Computed values

formula	space group	case	method	computed lowest direct band-gap energy E_dir [eV]
BeTlCl3(110)	C2/m	13.5 Å film	HSEsol	5.401